Simulation summary

Ba<sub>4</sub>Bi<sub>2</sub>S (I4/mmm), under an applied pressure of 3 GPa | r2SCAN | computed energy band gap 0.8 eV
YBO<sub>2</sub>Se (Cmc2<sub>1</sub>), [010] axis strained uniaxially by +1.2% | SG4 | ΔE vs. the undeformed cell 0.438 meV atom⁻¹ | axial stress under uniaxial loading (tensile positive) 0.732 GPa
PdPt<sub>4</sub> (C2/m), under an applied pressure of 8 GPa | r2SCAN | density of electronic states g(E) within roughly 0.2 eV on either side of the Fermi level 1.724 states/eV per atom
GeSi6C (Amm2) | LDA | density of electronic states g(E) within roughly 0.2 eV on either side of the Fermi level 0.125 states/eV per atom